Simulation summary

SiO2 on Si(111), Si atom (bonded to 1 F at 1.61 Å, 2 O at 1.63 Å and 1 Si at 2.32 Å; bonded to the added F; 1.3 Å into the amorphous SiO2 from the interface) at a Si dangling bond (backed by two O and one Si) with added F (charge 0; 1.6 Å into the amorphous SiO2 from the interface) in a stack; HSE06 hybrid DFT (remark: one small model of the interface); ground-state Si partial charge from intrinsic atomic orbitals: 1.52 e
Si3N4 on the polar faces of GaN, Si atom (bonded to 1 O at 1.64 Å and 3 N at 1.75 to 1.80 Å; bonded to the added O; 1.0 Å into the amorphous Si3N4 from the interface at the N face (000-1) of GaN) at a Si dangling bond (backed by three N) with added OH (charge 0; 1.4 Å into the amorphous Si3N4 from the interface at the N face (000-1) of GaN) in a stack; HSE06 hybrid DFT (remark: one small model of the interface); ground-state Si partial charge from intrinsic atomic orbitals: 1.56 e